In3AlO6 (R3); PBEsol; reciprocal of the direction-averaged inverse hole effective mass 2.506 m₀